Calculated properties

α-Al₂O₃(0001), hydroxylated, 15.3 bridging OH groups/nm², reaction O-AlEt2* + H2O → O-AlEt(OH)* + C2H6 (co-reactant's ligand exchange; following O-H* + AlEt3 → O-AlEt2* + C2H6; the grafted Al is bonded to one O and one OH of the surface), lateral cell area of 1.37 nm²; r2SCAN+rVV10; d_Al-O (new bond, final state): 1.76 Å; d_H-O (new bond, final state): 0.98 Å